DFT results

- a-In-Zn-O (cation ratio In:Zn = 5:1), In atom (neighbours O at 2.13, 2.19, 2.20, 2.23 and 2.32 Å; nearest metal In at 3.06 Å; 1.85 Å from the defect) with the most spin in its sphere at an O vacancy (charge +1; the missing O was bonded to 3 In; nearest metals In at 1.9 Å, In at 2.0 Å, In at 2.1 Å, In at 3.5 Å and In at 3.8 Å): LAK on r²SCAN geometries (remark: a learned potential made the glass; it may ionize in a larger cell; this form is never the stable one in HSE06) site-projected s spin magnetisation (PAW sphere) 0.046 electrons, l = 1 projected spin population in the atom's PAW augmentation sphere 0.035 electrons, spin-up minus spin-down d occupation in the atom's PAW sphere 0.007 electrons
- non-crystalline In–Ga–Zn oxide with [In]:[Ga]:[Zn] = 1:1:2, In atom (neighbours O at 2.13, 2.13, 2.16, 2.17 and 2.21 Å; nearest metal Zn at 2.95 Å; 6.56 Å from the defect) at an O vacancy holding one H (charge 0; as H on metal; the missing O was bonded to 1 In and 2 Zn; nearest metals Zn at 1.8 Å, Zn at 2.2 Å, Zn at 2.8 Å, In at 3.0 Å and Zn at 3.3 Å): HSE06 on r²SCAN geometries (remark: a learned potential made the glass; it may ionize in a larger cell; this form is never the stable one in HSE06) site-projected s spin magnetisation (PAW sphere) 0.005 electrons, l = 1 projected spin population in the atom's PAW augmentation sphere 0.000 electrons, spin-up minus spin-down d occupation in the atom's PAW sphere 0.001 electrons
- amorphous In-Ga oxide (In:Ga = 1:5), In atom (neighbours O at 2.06, 2.09, 2.14, 2.19, 2.34 and 2.45 Å; nearest metal Ga at 3.17 Å; 5.13 Å from the defect) at an O vacancy (charge +1; the missing O was bonded to 3 Ga; nearest metals Ga at 1.7 Å, Ga at 1.9 Å, Ga at 2.2 Å, Ga at 3.4 Å and Ga at 3.5 Å): r2SCAN (remark: a learned potential made the glass; this form is never the stable one in HSE06) site-projected s spin magnetisation (PAW sphere) 0.003 electrons, l = 1 projected spin population in the atom's PAW augmentation sphere 0.001 electrons, spin-up minus spin-down d occupation in the atom's PAW sphere 0.000 electrons
- amorphous In-Ga-Zn oxide (In:Ga:Zn = 5:1:6), O atom (neighbours Ga at 1.82 Å (which has 4 O), Zn at 1.87 Å (4 O), Zn at 1.95 Å (5 O); 2.42 Å from the defect) at interstitial H (charge 0; as H on metal; nearest metals Zn at 1.6 Å, Zn at 1.8 Å, Zn at 2.4 Å, Zn at 3.2 Å and Zn at 3.3 Å): LAK on r²SCAN geometries (remark: a learned potential made the glass; the structure isn't a minimum in HSE06; this form is never the stable one in HSE06) site-projected s spin magnetisation (PAW sphere) 0.004 electrons, l = 1 projected spin population in the atom's PAW augmentation sphere 0.117 electrons
- amorphous InGaZnO4, Ga atom (neighbours O at 1.86, 1.92, 1.96 and 1.98 Å; nearest metal Zn at 2.71 Å; 1.91 Å from the defect) with the most spin in its sphere at an O vacancy (charge +1; the missing O was bonded to 1 In, 1 Ga and 2 Zn; nearest metals Zn at 1.6 Å, Ga at 1.9 Å, Zn at 2.3 Å, In at 3.0 Å and Ga at 3.2 Å): HSE06 on r²SCAN geometries (remark: a learned potential made the glass; the structure isn't a minimum in HSE06; this form is never the stable one in HSE06) site-projected s spin magnetisation (PAW sphere) 0.064 electrons, l = 1 projected spin population in the atom's PAW augmentation sphere 0.084 electrons, spin-up minus spin-down d occupation in the atom's PAW sphere 0.015 electrons
- non-crystalline In–Ga–Zn oxide with [In]:[Ga]:[Zn] = 1:3:6, O atom (neighbours Ga at 1.82 Å (which has 4 O), Zn at 2.00 Å (5 O), In at 2.19 Å (5 O); 2.64 Å from the defect) at an O vacancy (charge +1; the missing O was bonded to 1 Ga and 2 Zn; nearest metals Zn at 1.7 Å, Ga at 1.7 Å, Zn at 2.3 Å, Zn at 2.6 Å and Ga at 3.3 Å): LAK on r²SCAN geometries (remark: a learned potential made the glass; this form is never the stable one in HSE06) site-projected s spin magnetisation (PAW sphere) 0.004 electrons, l = 1 projected spin population in the atom's PAW augmentation sphere 0.051 electrons
- non-crystalline In–Ga–Zn oxide with [In]:[Ga]:[Zn] = 1:2:1, In atom (neighbours O at 2.04, 2.11, 2.15, 2.15 and 2.17 Å; nearest metal Zn at 3.12 Å; 2.61 Å from the defect) at an O vacancy (charge +1; the missing O was bonded to 3 In and 1 Ga; nearest metals In at 2.4 Å, In at 2.4 Å, In at 2.6 Å, Ga at 2.9 Å and Zn at 3.1 Å): HSE06 on r²SCAN geometries (remark: a learned potential made the glass; it may ionize in a larger cell; this form is never the stable one in HSE06) site-projected s spin magnetisation (PAW sphere) 0.004 electrons, l = 1 projected spin population in the atom's PAW augmentation sphere -0.001 electrons, spin-up minus spin-down d occupation in the atom's PAW sphere 0.000 electrons
- amorphous In-Ga-Zn oxide (In:Ga:Zn = 2:1:2), O atom (neighbours Zn at 1.93 Å (which has 3 O), In at 2.04 Å (5 O), In at 2.09 Å (5 O); 3.02 Å from the defect) at an O vacancy (charge +1; the missing O was bonded to 1 In and 3 Zn; nearest metals Zn at 1.5 Å, Zn at 2.1 Å, In at 2.5 Å, Zn at 3.5 Å and Ga at 3.6 Å): HSE06 on r²SCAN geometries (remark: a learned potential made the glass; it may ionize in a larger cell; this form is never the stable one in HSE06) site-projected s spin magnetisation (PAW sphere) 0.004 electrons, l = 1 projected spin population in the atom's PAW augmentation sphere 0.033 electrons
- Ga2O3 (amorphous), Ga atom (neighbours O at 1.83, 1.83, 1.88 and 1.90 Å; nearest metal Ga at 2.99 Å; 2.45 Å from the defect) at interstitial H (charge 0; as unbonded H; nearest metals Ga at 2.4 Å, Ga at 2.4 Å, Ga at 2.5 Å, Ga at 2.7 Å and Ga at 3.0 Å): r2SCAN (remark: a learned potential made the glass; this form is never the stable one in HSE06) site-projected s spin magnetisation (PAW sphere) -0.003 electrons, l = 1 projected spin population in the atom's PAW augmentation sphere -0.005 electrons, spin-up minus spin-down d occupation in the atom's PAW sphere 0.001 electrons
- non-crystalline In–Ga–Zn oxide with [In]:[Ga]:[Zn] = 1:1:4, H atom (neighbours Zn at 1.63 Å (which has 3 O), Ga at 1.83 Å (4 O); nearest O at 2.42 and 2.43 Å) at an O vacancy holding one H (charge 0; as H on metal; the missing O was bonded to 2 Ga and 2 Zn; nearest metals Zn at 1.4 Å, Ga at 1.9 Å, Ga at 2.3 Å, Zn at 2.6 Å and Zn at 3.0 Å): LAK on r²SCAN geometries (remark: a learned potential made the glass; this form is never the stable one in HSE06) site-projected s spin magnetisation (PAW sphere) 0.028 electrons
- a-In-Zn-O (cation ratio In:Zn = 1:3), Zn atom (neighbours O at 1.96, 1.99 and 2.05 Å; H at 1.65 Å; nearest metal Zn at 3.02 Å; 1.65 Å from the defect) at an O vacancy holding one H (charge 0; as H on metal; the missing O was bonded to 2 In and 2 Zn; nearest metals Zn at 2.0 Å, In at 2.1 Å, In at 2.4 Å, Zn at 3.0 Å and Zn at 3.1 Å): r2SCAN (remark: a learned potential made the glass; this form is never the stable one in HSE06) site-projected s spin magnetisation (PAW sphere) 0.012 electrons, l = 1 projected spin population in the atom's PAW augmentation sphere 0.016 electrons, spin-up minus spin-down d occupation in the atom's PAW sphere 0.007 electrons
- non-crystalline In–Ga–Zn oxide with [In]:[Ga]:[Zn] = 1:4:1, Zn atom (neighbours O at 1.91, 1.95, 1.95 and 1.99 Å; nearest metal Zn at 2.86 Å; 6.14 Å from the defect) at an O vacancy holding one H (charge 0; as H on metal; the missing O was bonded to 2 Ga; nearest metals Ga at 1.8 Å, Ga at 2.5 Å, Zn at 2.7 Å, Ga at 2.8 Å and Zn at 3.0 Å): LAK on r²SCAN geometries (remark: a learned potential made the glass; this form is never the stable one in HSE06) site-projected s spin magnetisation (PAW sphere) 0.002 electrons, l = 1 projected spin population in the atom's PAW augmentation sphere 0.002 electrons, spin-up minus spin-down d occupation in the atom's PAW sphere 0.002 electrons
- non-crystalline In–Ga–Zn oxide with [In]:[Ga]:[Zn] = 2:3:1, O atom (neighbours Ga at 1.85 Å (which has 4 O), Ga at 1.88 Å (3 O), In at 2.12 Å (5 O); 3.18 Å from the defect) at an O vacancy (charge +1; the missing O was bonded to 2 Ga and 1 Zn; nearest metals Ga at 1.8 Å, Zn at 2.1 Å, Ga at 2.2 Å, Zn at 2.8 Å and Ga at 3.2 Å): HSE06 on r²SCAN geometries (remark: a learned potential made the glass; it may ionize in a larger cell; this form is never the stable one in HSE06) site-projected s spin magnetisation (PAW sphere) 0.010 electrons, l = 1 projected spin population in the atom's PAW augmentation sphere 0.038 electrons
- a-In-Ga-O (cation ratio In:Ga = 1:2), O atom (neighbours Ga at 1.89 Å (which has 4 O), Ga at 1.90 Å (5 O), In at 2.11 Å (5 O); 2.44 Å from the defect) at interstitial H (charge 0; as H on metal; nearest metals Ga at 2.1 Å, Ga at 2.5 Å, In at 2.5 Å, Ga at 2.6 Å and Ga at 3.1 Å): HSE06 on r²SCAN geometries (remark: a learned potential made the glass; this form is never the stable one in HSE06) site-projected s spin magnetisation (PAW sphere) 0.003 electrons, l = 1 projected spin population in the atom's PAW augmentation sphere 0.056 electrons
- amorphous Ga-Zn oxide (Ga:Zn = 1:5), O atom (neighbours Zn at 1.94 Å (which has 3 O), Zn at 1.97 Å (4 O), Zn at 2.05 Å (4 O), Zn at 2.14 Å (4 O); 2.52 Å from the defect) at interstitial H (charge 0; as H on metal; nearest metals Zn at 1.7 Å, Zn at 1.7 Å, Zn at 2.4 Å, Ga at 3.0 Å and Ga at 3.3 Å): HSE06 on r²SCAN geometries (remark: a learned potential made the glass; this form is never the stable one in HSE06) site-projected s spin magnetisation (PAW sphere) 0.005 electrons, l = 1 projected spin population in the atom's PAW augmentation sphere 0.162 electrons
- amorphous In-Ga-Zn oxide (In:Ga:Zn = 10:1:1), O atom (neighbours Zn at 2.00 Å (which has 4 O), In at 2.09 Å (4 O), In at 2.15 Å (4 O), In at 2.64 Å (6 O); 2.75 Å from the defect) at an O vacancy (charge +1; the missing O was bonded to 4 In; nearest metals In at 2.2 Å, In at 2.3 Å, In at 2.4 Å and In at 2.7 Å): HSE06 on r²SCAN geometries (remark: a learned potential made the glass; it may ionize in a larger cell; this form is never the stable one in HSE06) site-projected s spin magnetisation (PAW sphere) 0.008 electrons, l = 1 projected spin population in the atom's PAW augmentation sphere 0.040 electrons
- non-crystalline In–Ga–Zn oxide with [In]:[Ga]:[Zn] = 2:1:1, Ga atom (neighbours O at 1.80, 1.90 and 1.98 Å; nearest metal In at 2.99 Å; 1.69 Å from the defect) with the most spin in its sphere at an O vacancy holding one H (charge 0; as H on metal; the missing O was bonded to 3 In and 1 Zn; nearest metals Ga at 1.7 Å, In at 1.8 Å, In at 2.3 Å, Zn at 2.9 Å and In at 3.6 Å): r2SCAN (remark: a learned potential made the glass; this form is never the stable one in HSE06) site-projected s spin magnetisation (PAW sphere) 0.120 electrons, l = 1 projected spin population in the atom's PAW augmentation sphere 0.106 electrons, spin-up minus spin-down d occupation in the atom's PAW sphere 0.002 electrons
- a-In-Zn-O (cation ratio In:Zn = 1:2), O atom (neighbours Zn at 1.95 Å (which has 4 O), Zn at 2.00 Å (4 O), In at 2.20 Å (4 O), In at 2.23 Å (6 O); 3.61 Å from the defect) at an O vacancy (charge +1; the missing O was bonded to 2 In and 2 Zn; nearest metals In at 1.8 Å, Zn at 2.0 Å, In at 2.6 Å, Zn at 3.0 Å and Zn at 3.0 Å): r2SCAN (remark: a learned potential made the glass; this form is never the stable one in HSE06) site-projected s spin magnetisation (PAW sphere) 0.004 electrons, l = 1 projected spin population in the atom's PAW augmentation sphere 0.070 electrons
- a-Ga-Zn-O (cation ratio Ga:Zn = 1:2), Ga atom (neighbours O at 1.79, 1.83 and 1.88 Å; nearest metal Zn at 3.03 Å; 1.58 Å from the defect) with the most spin in its sphere at an O vacancy (charge +1; the missing O was bonded to 1 Ga and 3 Zn; nearest metals Ga at 1.6 Å, Zn at 2.0 Å, Zn at 2.2 Å, Zn at 2.3 Å and Zn at 3.2 Å): HSE06 on r²SCAN geometries (remark: a learned potential made the glass; this form is never the stable one in HSE06) site-projected s spin magnetisation (PAW sphere) 0.091 electrons, l = 1 projected spin population in the atom's PAW augmentation sphere 0.115 electrons, spin-up minus spin-down d occupation in the atom's PAW sphere 0.010 electrons
- a-In-Zn-O (cation ratio In:Zn = 1:1), H atom (neighbours In at 1.83 Å (which has 4 O), In at 2.12 Å (5 O); nearest O at 2.71 and 2.72 Å) at an O vacancy holding two H (charge +1; as two H on metals; the missing O was bonded to 2 In and 1 Zn; nearest metals Zn at 1.8 Å, In at 2.1 Å, In at 2.2 Å, In at 3.2 Å and In at 3.4 Å): HSE06 on r²SCAN geometries (remark: a learned potential made the glass; the structure isn't a minimum in HSE06; this form is never the stable one in HSE06) site-projected s spin magnetisation (PAW sphere) 0.031 electrons
- non-crystalline In–Ga–Zn oxide with [In]:[Ga]:[Zn] = 4:1:1, In atom (neighbours O at 2.10, 2.12 and 2.17 Å; nearest metal Zn at 2.98 Å; 1.53 Å from the defect) with the most spin in its sphere at an O vacancy (charge +1; the missing O was bonded to 2 In and 1 Ga; nearest metals In at 1.5 Å, Ga at 2.6 Å, In at 2.7 Å, Zn at 3.2 Å and In at 4.7 Å): HSE06 on r²SCAN geometries (remark: a learned potential made the glass; this form is never the stable one in HSE06) site-projected s spin magnetisation (PAW sphere) 0.227 electrons, l = 1 projected spin population in the atom's PAW augmentation sphere 0.105 electrons, spin-up minus spin-down d occupation in the atom's PAW sphere -0.002 electrons
- non-crystalline In–Ga–Zn oxide with [In]:[Ga]:[Zn] = 3:1:2, O atom (neighbours Zn at 1.92 Å (which has 4 O), Zn at 2.07 Å (5 O), In at 2.15 Å (5 O), In at 2.24 Å (6 O); 2.36 Å from the defect) with the most spin in its sphere at interstitial H (charge 0; as H on metal; nearest metals Zn at 1.7 Å, In at 1.9 Å, In at 2.8 Å, Zn at 2.9 Å and Zn at 3.0 Å): HSE06 on r²SCAN geometries (remark: a learned potential made the glass; the structure isn't a minimum in HSE06; this form is never the stable one in HSE06) site-projected s spin magnetisation (PAW sphere) 0.004 electrons, l = 1 projected spin population in the atom's PAW augmentation sphere 0.190 electrons
- amorphous Ga-Zn oxide (Ga:Zn = 2:1), O atom (neighbours Zn at 1.87 Å (which has 5 O), Zn at 1.89 Å (4 O), Zn at 1.93 Å (4 O); 2.31 Å from the defect) at interstitial H (charge 0; as H on metal; nearest metals Zn at 1.8 Å, Zn at 1.9 Å, Zn at 2.8 Å, Zn at 3.1 Å and Ga at 3.3 Å): LAK on r²SCAN geometries (remark: a learned potential made the glass; this form is never the stable one in HSE06) site-projected s spin magnetisation (PAW sphere) 0.008 electrons, l = 1 projected spin population in the atom's PAW augmentation sphere 0.198 electrons
- non-crystalline In–Ga–Zn oxide with [In]:[Ga]:[Zn] = 4:2:3, In atom (neighbours O at 2.10, 2.20, 2.21, 2.27, 2.31 and 2.54 Å; nearest metal Ga at 3.05 Å; 4.62 Å from the defect) at an O vacancy (charge +1; the missing O was bonded to 2 In and 2 Zn; nearest metals In at 2.0 Å, Zn at 2.2 Å, Zn at 2.6 Å, In at 3.2 Å and In at 3.5 Å): r2SCAN (remark: a learned potential made the glass; it may ionize in a larger cell; this form is never the stable one in HSE06) site-projected s spin magnetisation (PAW sphere) 0.010 electrons, l = 1 projected spin population in the atom's PAW augmentation sphere 0.000 electrons, spin-up minus spin-down d occupation in the atom's PAW sphere 0.000 electrons
- non-crystalline In–Ga–Zn oxide with [In]:[Ga]:[Zn] = 1:3:2, In atom (neighbours O at 2.08, 2.09, 2.16, 2.18 and 2.45 Å; nearest metal Ga at 3.08 Å; 5.64 Å from the defect) at an O vacancy (charge +1; the missing O was bonded to 1 In, 1 Ga and 1 Zn; nearest metals In at 2.3 Å, Zn at 2.3 Å, Ga at 2.6 Å, Zn at 3.2 Å and Ga at 3.6 Å): r2SCAN (remark: a learned potential made the glass; it may ionize in a larger cell; this form is never the stable one in HSE06) site-projected s spin magnetisation (PAW sphere) 0.005 electrons, l = 1 projected spin population in the atom's PAW augmentation sphere 0.000 electrons, spin-up minus spin-down d occupation in the atom's PAW sphere 0.000 electrons
- amorphous In-Ga-Zn oxide (In:Ga:Zn = 3:2:1), In atom (neighbours O at 2.11, 2.14, 2.15, 2.16 and 2.18 Å; nearest metal Zn at 3.08 Å; 2.1 Å from the defect) at an O vacancy (charge +1; the missing O was bonded to 2 In and 1 Ga; nearest metals In at 1.8 Å, In at 2.1 Å, Ga at 2.3 Å, In at 3.0 Å and Ga at 3.4 Å): LAK on r²SCAN geometries (remark: a learned potential made the glass; it may ionize in a larger cell; this form is never the stable one in HSE06) site-projected s spin magnetisation (PAW sphere) 0.006 electrons, l = 1 projected spin population in the atom's PAW augmentation sphere 0.008 electrons, spin-up minus spin-down d occupation in the atom's PAW sphere 0.007 electrons
- a-In-Ga-O (cation ratio In:Ga = 1:1), Ga atom (neighbours O at 1.81, 1.82 and 1.83 Å; nearest metal Ga at 2.71 Å; 1.75 Å from the defect) at an O vacancy (charge +1; the missing O was bonded to 1 In and 2 Ga; nearest metals Ga at 1.7 Å, Ga at 1.7 Å, In at 2.6 Å, In at 3.6 Å and In at 3.9 Å): HSE06 on r²SCAN geometries (remark: a learned potential made the glass; this form is never the stable one in HSE06) site-projected s spin magnetisation (PAW sphere) 0.034 electrons, l = 1 projected spin population in the atom's PAW augmentation sphere 0.075 electrons, spin-up minus spin-down d occupation in the atom's PAW sphere 0.018 electrons